monoclinic Hf0.5Zr0.5O2, space group P21/c, doped with gadolinium (6.25% of cation sites) and containing 1.56% compensating oxygen vacancies, coherent with the (001) plane of the polar phase at +3% biaxial strain, in its own most stable orientation, one SQS supercell (Hf15Zr15Gd2O63) by DFT-LDA (remark: not checked against measurements) → smallest pseudocubic lattice constant 5.082 Å, intermediate edge length of the pseudocubic cell 5.166 Å, longest pseudocubic axis 5.369 Å
freestanding (010)-oriented antipolar Pbca HfO2 thin film with a thickness of 6 cation layers, Miller indices referred to a 10.0 × 5.2 × 5.0 Å cell, under -3% biaxial strain, clean surfaces by r2SCAN+rVV10 (remark: not checked against measurements; the k-mesh can miss a band edge) → two-surface average ionization energy (IE) 7.96 eV, EA (average of both surfaces) 3.53 eV, calculated band-gap energy (counting any surface states) 4.4 eV
thermal ALD of Ru on Ru(0001) from Ru(CH2CHCHCH2)(PhEt), then H2O, doses: 10 Pa for 2 s then 100 Pa for 10 s, with 5 s purges, PhEt: ethylbenzene by a mean-field microkinetic model on rev-vdW-DF2 (worse than guessing on published processes) (remark: this model missed its lab check; the precursor already loosens a ligand as it lands; the model has no sink for the precursor's carbon, so any that stays limits growth; no sign that the precursor is stable; rests on which adsorbates are assumed to crowd each other; the precursor may go on decomposing, so the real window may end far lower; the film may be impure) → high-temperature end of the ALD window for a scan from 50 to 400 °C 400 °C
mercury in P6/mmm by r²SCAN (remark: the lattice has imaginary phonons at 295 K in one or more functionals) → length of lattice vector a 5.437 Å, cell parameter along the c axis 3.174 Å
pristine TiN(100) compared to amorphous Si3N4 bearing NH2 (4.3 nm⁻²) and NH (4.3 nm⁻²), initial uptake of tricarbonyl(2,3-dimethylbutadiene)ruthenium after the inhibitor trimethoxy(propyl)silane (100 Pa; a full layer wherever it stays), p_precursor = 10 Pa by transition-state theory on r2SCAN+rVV10 (no better than guessing on published processes) (remark: this method missed its lab check on sticking probabilities; first steps on ideal surfaces, not a film's selectivity; one patch of a glass that a learned potential made; the limits are for a further step that takes 1 s or no time; the slab has a lower form; this approach missed its lab check on selectivity) → lower-bound estimate of the decadic logarithm of the uptake-rate ratio of TiN(100) to Si3N4 at 150 °C -5.6, upper limit of the common logarithm of the ratio of the uptake rate on the (100) surface of TiN to that on Si3N4 at 150 °C -1.3
gas-phase ion-pair formation e⁻ + Ge(SiMe3)Cl3 → GeCl3⁻ + SiMe3⁺ + e⁻ by r2SCAN-D4//ωB97X-D3(BJ) (remark: not checked against measurements) → 0 K thermochemical limit for the reaction 5.76 eV
beta-silicon nitride in P63/m, Si interstitial, total magnetic moment 0 μB for q = -2 and 1 μB for q = -3 by r²SCAN → offset ΔQ of the potential energy curve minima for charge states -2 and -3 5.65 amu^½ Å, largest atom displacement on changing charge state, -2/-3 0.54 Å
Ti on Se's site in free-standing monolayer 2H-MoSe2 by r2SCAN+rVV10 with spin–orbit coupling (remark: such values missed their lab check) → (+/0) defect level above the top of the valence band 0.00 eV, (+/0) defect level below the bottom of the conduction band 1.46 eV, (+1/0) charge transition level relative to the vacuum level -5.48 eV, (0/-) defect level above the top of the valence band 1.69 eV, (0/-) defect level below the bottom of the conduction band -0.22 eV, (0/-1) charge transition level relative to the vacuum level -3.80 eV
a-InGaZnO4 with interstitial H by HSE06 (relaxed in HSE06) (remark: a learned potential made the glass; not checked against measurements; the RPA puts such levels lower in energy; some of its traps are shallow in r2SCAN, and may ionise in a larger cell) → spread (1σ) of the +1/-1 defect transition level over sites 0.21 eV, site-to-site variation (standard deviation) of the +1/-1 level, after any energetically favorable hop at each charge 0.20 eV
gaseous WMe6⁺, doublet, rearranged, cation of: hexamethyltungsten by ωB97X-D3(BJ) → Hirshfeld partial charge on tungsten 0.75 e, W Hirshfeld spin population 0.83
Mn in fcc Rh (at the Σ7 (321)[-111] STGB), solute in place of Rh, solute density per area 1.23 nm⁻² by DFT-LDA → moment on the Mn solute atom 2.90 μ_B
Ta(CH3O)4(a) → Ta(CH3O)3(a) + CH3O(a) at the Si-terminated TaSi2(10-12) surface by rev-vdW-DF2 (remark: this method missed its lab check) → activation energy (Ea) relative to the adsorbed reactant state 0.69 eV